Calculated properties

antifluorite Na2O, +2.4% strain applied along the [111] axis / GGA-PBE / lowest optical phonon at the zone centre (negative if imaginary): 228.4 cm⁻¹ / mean electronic relative permittivity: 3.268 / long-wavelength refractive index (mean over directions): 1.808
VWN2 [Pmm2] / SevenNet-l3i5 (machine-learned potential) / lowest optical phonon at the zone centre (negative if imaginary): 129.3 cm⁻¹
AuCu3Sn4 [P2/m] / SevenNet-l3i5 (machine-learned potential) / lowest optical phonon at the zone centre (negative if imaginary): 28.76 cm⁻¹
ordered Ba0.5Sr0.5NbO3 [P4/mmm] / MACE-MPA-0 (machine-learned potential) / lowest optical phonon at the zone centre (negative if imaginary): 46.94 cm⁻¹
MoSTe [R3m], (0001) plane strained biaxially by +2.4% / r²SCAN+rVV10 / lowest optical phonon at the zone centre (negative if imaginary): 163.2 cm⁻¹
PtAg3 [Pm-3m] / SevenNet-0 (machine-learned potential) / lowest optical phonon at the zone centre (negative if imaginary): 103.5 cm⁻¹
ordered Rb0.5K0.5Au [Fm-3m], external pressure of 1 GPa / GGA-PBEsol / lowest optical phonon at the zone centre (negative if imaginary): 36.49 cm⁻¹
Fe2Pt3Ni3 [Pmmm] / EAM (force field) / lowest optical phonon at the zone centre (negative if imaginary): 82.49 cm⁻¹
rutile TiO2 [P42/mnm], -1% biaxial strain in the (001) plane / Buckingham (force field) / lowest optical phonon at the zone centre (negative if imaginary): 126.1 cm⁻¹
hcp Ag [P6_3/mmc] / optB86b-vdW / lowest optical phonon at the zone centre (negative if imaginary): 69.19 cm⁻¹
3C-SiC, +2.4% [001] uniaxial strain, lateral dimensions fixed / EDIP (force field) / lowest optical phonon at the zone centre (negative if imaginary): 1058 cm⁻¹
PbZn2SeTe2 [Imm2] / PET-OMAD-S (machine-learned potential) / lowest optical phonon at the zone centre (negative if imaginary): 26.10 cm⁻¹
ordered Ta0.5Nb0.5N [Pmm2] / GGA-PBE / lowest optical phonon at the zone centre (negative if imaginary): 202.3 cm⁻¹
HfV3Si4 [Pmm2] / PET-OMAD-S (machine-learned potential) / lowest optical phonon at the zone centre (negative if imaginary): 98.19 cm⁻¹
ZrPCl [P3m1], (0001) plane strained biaxially by -1.6% / PBE+D3(BJ) / lowest optical phonon at the zone centre (negative if imaginary): 134.9 cm⁻¹ / mean electronic relative permittivity: 10.40 / long-wavelength refractive index (mean over directions): 3.225
chalcopyrite BeSiN2 [I-42d], +2.4% strain applied along the [001] axis / GGA-PBE / lowest optical phonon at the zone centre (negative if imaginary): 430.2 cm⁻¹ / mean electronic relative permittivity: 4.599 / long-wavelength refractive index (mean over directions): 2.145 / birefringence (extraordinary less ordinary index): 0.021